Calculated properties

compound; symmetry; case; method; remark; result
CH3OH(a) → CH3(a) + OH(a) on chlorine-precovered molybdenum (110) at 5.3 Cl nm⁻²; -; surface cell area 1.12 nm²; rev-vdW-DF2; "this method missed its lab check on clean surfaces' barriers; a structure isn't fully relaxed; a lower path, on which other bonds change too, may exist"; "forward barrier Ea,fwd, referenced to the adsorbed reactant 1.28 eV; ETS − E(gas-phase reactant) 0.61 eV; ΔEa,app (covered − clean), with gas-phase reference states 0.42 eV"
interstitial B at the Σ3 (111)[1-10] symmetric tilt grain boundary in bcc W; -; one B atom per 0.17 nm² of boundary, pulled along its normal at 0 K with the lateral lattice held, 30-site bicrystal 4.5 Å across at its narrowest with boundaries 14 Å apart, strain counted from the clean bicrystal's length, tension positive; GGA-PBEsol; not fully relaxed; axial stress at an applied strain of 24% 27.2 GPa
O interstitial in amorphous Ga-Zn-O (Ga:Zn = 1:2); -; at a site where it rests at charge 0 as a peroxide ion, with O bonded to Ga at 1.97 Å, Zn at 2.29 Å, and O bonded to Zn at 2.05 Å, Ga at 2.11 Å, Zn at 2.21 Å, Fermi level at the conduction band minimum, against ½O2; HISS; "a learned potential made the glass; not checked against measurements, and a related check on crystals missed; one site in one model"; "formation energy of the defect in the 0 charge state 0.47 eV; formation energy of the defect in the -2 charge state -2.73 eV"
amorphous HfO2 with a surface OH density of 6.7 nm⁻²; -; band of the Hf-O stretch of OH bonded to two Hf (one mode per cell) at the reacting site before the step O-H* + O-HfCl3* → (O)2HfCl2* + HCl (earlier: HfCl4 binds at O-H and loses Cl as HCl), cell area 1.2 nm²; GGA-PBEsol; "such values missed their lab check in r2SCAN+rVV10; one small patch, and a learned potential made the glass; less sure, as it couples to atoms that were held"; ν̃_harm 534 cm-1
gas-phase dissociative ionization e⁻ + WCl5(OSiMe3) → WCl4(OSiMe3)⁺ + Cl + 2 e⁻; -; -; B2GP-PLYP-D3(BJ)//ωB97X-D3(BJ); not checked against measurements; thermodynamic threshold energy at 0 K 10.04 eV
gas-phase dissociative ionization e⁻ + NbCl5(NCMe) → NbCl5⁺ + MeCN + 2 e⁻; -; NCMe: acetonitrile; ωB97M-V//ωB97X-D3(BJ); not checked against measurements; thermodynamic threshold energy at 0 K 10.94 eV
lattice diffusion of Hf in fcc Rh; -; -; RPBE; the same calculation in r2SCAN missed its lab check; "relative energy of substitutional Hf, referenced to the most stable Hf state there 0.00 eV; energy of substitutional Hf paired with an Rh-site vacancy, relative to the lowest-energy Hf state there 1.57 eV"
SiO2 on strained Si0.75Ge0.25(110) lattice-matched in plane to Si; -; "Si dangling bond (backed by three Si, a centre of the Pb family) (charge 0; spin moment 1 μB; 0.8 Å into the Si0.75Ge0.25 from the interface; nearest its centre are Si at 0.0 Å, Si at 2.3 Å and Si at 2.3 Å) in a stack"; PBEsol on HSE06 geometries; "atoms' shifts narrowly missed their lab check; one small model of the interface"; "defect-induced initial-state Si 2p CLS of a single atom at 0.0 Å from the centre of the defect 0.23 eV; initial-state ΔBE(Si 2p) due to the defect (avg. of 3 atoms, 2.3 Å from defect center) 0.03 eV; initial-state ΔBE(O 1s) due to the defect (avg. of 2 atoms, 3.3 Å from defect center) -0.01 eV; defect-induced initial-state O 1s CLS of a single atom at 3.4 Å from the centre of the defect 0.00 eV; defect-induced initial-state O 1s CLS of a single atom at 3.5 Å from the centre of the defect 0.01 eV; defect-induced initial-state O 1s CLS of a single atom at 3.6 Å from the centre of the defect 0.01 eV"
bare anatase TiO2(001); -; "etch step *TiCl + HCl(g) → *TiCl-Cl + H (on 1 O) (HCl splitting its H-Cl bond; once the site has reacted with 1 HCl), 1.28 nm² cell"; HSE06-D3(BJ)//r²SCAN+rVV10; "not checked against measurements; other bonds change too; the product isn't quite the equation's; the surface is metastable, as it has a lower form"; reaction energy relative to the separated reactants -0.78 eV
a-InGaO (In:Ga = 1:1); -; "O atom (bonded to 1 In and 2 Ga; to 2 In and 1 Ga without the defect; 3.98 Å from the defect) at interstitial H (charge -1; as a hydroxyl; nearest metals Ga at 2.4 Å, In at 2.7 Å, In at 2.8 Å, Ga at 3.0 Å and Ga at 3.1 Å)"; HSE06 on r²SCAN geometries; "such values missed their lab check; a learned potential made the glass; it may ionize in a larger cell; metals trap two of the electrons, and in HSE06 such forms are almost never as stable as charge +1"; C_Q(¹⁷O) 4.72 MHz
cubic C; #227; substitutional Au, total spin moment of 2 μB in the -1 charge state and 1 μB in the -2 charge state; r²SCAN; -; "mass-weighted displacement ΔQ between charge states -1 and -2 1.11 amu^½ Å; maximum atomic displacement between charge states -1 and -2 0.07 angstrom"
amorphous In-Ga-Zn-O (In:Ga:Zn = 3:1:1); -; O atom (bonded to 3 In and 1 Ga at 2.00 to 2.29 Å), pristine structure from quench run 5; LAK on r²SCAN geometries; "such values missed their lab check; a learned potential made the glass"; C_Q(¹⁷O) 1.69 MHz
diamond-cubic Ge; #227; P-P pair (P_Ge–P_Ge), total spin moment of 1 μB in the +1 charge state and 0 μB in the 0 charge state; r²SCAN; the pair isn't bound at some charges; "mass-weighted displacement ΔQ between charge states +1 and 0 2.34 amu^½ Å; maximum atomic displacement between charge states +1 and 0 0.11 angstrom"
bare Al(111); -; "band of the antisymmetric N-C stretch of CH3 bonded to N (mixed with the rock of CH3 bonded to N; the higher in wavenumber of 2 such; one mode per cell) at the reacting site after the step SiMe3* → SiMe2* + Me* (earlier: SiMe3(NMe2) dissociates at its bond to NMe2), 1.1 nm² cell"; r²SCAN+rVV10; "such values missed their lab check in r2SCAN+rVV10; the product may have lower forms"; ν̃_harm 1109 cm-1
amorphous Si3N4 surface terminated with 4.3 NH2 and 4.3 NH per nm²; -; "etch step (*N)SiF3 + HF(g) + H2O(g) → *NH + H2O(g) + SiF4(g) (HF breaking the last Si-N back bond, with H2O as the proton's relay; once the site has reacted with 2 HF; the site also has a dative bond to *NH2), Si site with initial bond lengths Si–F 1.61, 1.61 and 1.63 Å, Si–N 1.72 and 2.15 Å, cleavage of the 1.72 Å bond, 1.16 nm² surface cell"; transition-state theory on HSE06-D3(BJ)//r²SCAN+rVV10 with a CCSD(T) cluster correction; "r2SCAN+rVV10 missed its lab check on barriers; a higher saddle may lie on the way; its edge-sharing tetrahedra may be unusually reactive; one patch of a glass that a learned potential made; one site of one small amorphous model; the surface is metastable, as it has a lower form"; "log10 k (k in s⁻¹, reaction from the adsorbed state, 25 °C) -18.0; log10 k (k in s⁻¹, reaction from the adsorbed state, 250 °C) -5.5; log10 k (k in s⁻¹, reaction from the adsorbed state, 600 °C) 1.1"
H loss from adsorbed N2H4 to give NH2NH* and H* on Ir(111) after preadsorption of 1.9 C5H5 per nm²; -; surface cell area 1.61 nm²; optB88-vdW//rev-vdW-DF2; "the same calculation in rev-vdW-DF2 missed its lab check on clean surfaces' barriers; the layer has a lower arrangement that the search missed"; "forward barrier Ea,fwd, referenced to the adsorbed reactant 0.88 eV; Ea of the reverse step, with the products adsorbed apart as the reference 1.02 eV"
the first transition state in the aqueous cleavage of the Si-O bond of Si(CH3)2-O in the ring Si(CH3)2O(SiH2O)3 (a cluster model of a low-k organosilicate) by acid hydrolysis with H3O⁺; -; "3 further explicit waters, etchant at 1 mol/L, associative path; at this point: Si-O forms and 2 H transfers"; B3LYP-D4/C-PCM; -; "internuclear distance of the scissile Si–O bond to the leaving group 1.882 angstrom; magnitude of the imaginary frequency ν‡ 251 cm-1; forming Si–O bond distance 2.162 angstrom; ∠(forming bond, bond to LG) 172 deg"
amorphous carbon-doped silicon oxide (SiCOH) with a methyl/Si molar ratio of unity (represented by Si22C22O33H66); -; reaction Si-CH3 + HBr → Si-Br + CH4 of one molecule with one Si-CH3 bond, at one typical 1.84 Å bond, attacked Si bonded to O at 1.62, 1.63, 1.63 Å and C at 1.84 Å, leaving C bonded to 3 H and 1 Si at 111°, 111° and 111° to the bond; r²SCAN on r²SCAN+rVV10 geometries; "the same calculation in r2SCAN+rVV10 missed its lab check on reaction energies; the glass is a bond-switching model"; energy of reaction (referenced to the free gas and pristine glass, with the byproduct desorbed to the gas phase, negative when favorable) -0.99 eV
tetragonal Zr2Si; #140; randomly distributed Zr vacancies, defect site fraction 6.2/100 overall, 9% on Zr sites, spin-polarized with FM initial guess; GGA-PBEsol; "from only one cell; not fully relaxed; relaxed without spin"; "magnetic moment magnitude averaged over atoms 0.00 Bohr magnetons; maximum absolute atomic magnetic moment 0.00 Bohr magnetons"
the reaction Hf(NH2)I* → Hf(NH2)* + I* on Hf/N-terminated HfN(100); -; -; harmonic transition-state theory on rev-vdW-DF2; "this method missed its lab check on barriers; close to its periodic image, so may depend on the cell's size; no saddle was found on the path"; "log10 of the forward rate coefficient in s⁻¹ at 200 °C 3.6; log10 of the forward rate coefficient in s⁻¹ at 300 °C 5.4; log10 of the forward rate coefficient in s⁻¹ at 400 °C 6.6; log10 of the reverse rate constant in s⁻¹ at 300 °C, per site at unit coverages 13.1"
dissociation of adsorbed SiH3N(CH3)2 into adsorbed N(CH3)2 and SiH3 on the Co/Si-terminated CoSi(100) surface bearing 2.6 acetylacetonate (acac) per nm²; -; 1.56 nm² cell, acac: acetylacetonate; harmonic transition-state theory on optB88-vdW//rev-vdW-DF2; "the same calculation in rev-vdW-DF2 missed its lab check on clean surfaces' barriers; it may split as it lands; only an estimate, as no saddle converged; may be too fast, as any rise to the separated fragments isn't counted"; "log10 of the forward rate coefficient in s⁻¹ at 200 °C -5.2; log10 of the forward rate coefficient in s⁻¹ at 300 °C -2.6; log10 of the forward rate coefficient in s⁻¹ at 400 °C -0.7"
F-43m AlSb host with tellurium incorporated at 3.12% of the antimony lattice positions (5.4×10²⁰ cm⁻³); -; neutral dopants periodically arranged on sites of -43m symmetry, undoped lattice constants from r2SCAN+rVV10; r²SCAN; not checked against measurements; "mean nearest-neighbour distance of tellurium 2.756 angstrom; Te off-center displacement 0.00 angstrom; average nearest-neighbor distance of the replaced atom in the undoped crystal 2.667 angstrom"
amorphous In-Ga-Zn oxide (In:Ga:Zn = 2:1:3); -; "In atom (bonded to 6 O; 2.82 Å from the defect) at two interstitial H from a split H2 (charge 0; as one H on metal and a hydroxyl; the metals nearest to either H are Zn at 1.7 Å, Zn at 1.8 Å, Zn at 2.2 Å, In at 2.6 Å and In at 2.8 Å)"; r²SCAN; "such values missed their lab check, which had only other elements; a learned potential made the glass"; "¹¹⁵In NMR quadrupolar coupling parameter C_Q -371 MHz; quadrupolar asymmetry 0.29"
a-InZnO (In:Zn = 5:1); -; "In atom (bonded to 5 O and 1 H; to 5 O without the defect; 2.36 Å from the defect) at interstitial H (charge -1; as H on metal; nearest metals Zn at 1.7 Å, In at 2.2 Å, In at 2.4 Å, Zn at 3.1 Å and In at 3.1 Å)"; LAK on r²SCAN geometries; "such values missed their lab check, which had only other elements; a learned potential made the glass; usually not the lowest form at this charge; includes a lasting rearrangement of the glass; the sign means little, as η is near 1"; ¹¹⁵In NMR quadrupolar coupling parameter C_Q 225 MHz